Computed values

When the (010) surface of ZrTiN (Pmmn) is calculated with r2SCAN, the surface energy is 1.82 J/m2.

When Ga$_{8}$RuSc$_{2}$(113) surface (P4/mmm) is calculated with r2SCAN, the surface energy is 1.14 J/m2.

We ran r2SCAN on the (001) surface of K2Nb3F9 (P-1) and found that its surface energy is 0.12 J/m2.

We ran r2SCAN on NSb$_{2}$Zr$_{6}$(11$\bar{1}$) surface (C2/m) and found that its surface energy is 1.70 J/m2.

When CdMg$_{7}$S$_{24}$Zn$_{16}$(12$\bar{1}$) surface (Pm) is calculated with r2SCAN, the surface energy is 0.54 J/m2.

When Ga$_{2}$MgTe$_{4}$(103) surface (I$\bar{4}$) is calculated with r2SCAN, the surface energy is 0.40 J/m2.

When OZnZr$_{3}$(130) surface (Cmcm) is calculated with r2SCAN, the surface energy is 1.63 J/m2.

We ran r2SCAN on GaNaO$_{4}$Si(10$\bar{1}$0) surface (P6$_{3}$) and found that its surface energy is 1.17 J/m2.